{"formula": "triclinic trisodium borate (Na3BO3)", "sg": "P-1, triclinic", "xc": "r2SCAN", "net magnetization [μ_B/atom]": 0.00}
{"formula": "tetragonal BiSr2Cs2As", "sg": "P4mm, tetragonal", "xc": "the RPA on the volume (on PBEsol's orbitals)", "V_RPA [Å³ per atom]": 44.66}